DFT results

Formula & Case & Theory & Remark & Change in formation energy at a hydrostatic volume change of -1.5% (charge 0) [meV] & Change in formation energy at a hydrostatic volume change of +1.5% (charge 0) [meV] & Change in formation energy at -2% biaxial strain in the (001) plane (charge 0) [meV] & Change in formation energy at +2% biaxial strain in the (001) plane (charge 0) [meV] & Change in formation energy at +1% strain under uniaxial stress along [100] (charge 0) [meV] \\
\hline
monoclinic HfO₂ & S_O-Mg_Hf complex, lowest formation energy configuration for each q & HSE06 & not checked against measurements & 163 & -140 & 302 & -352 & -140 \\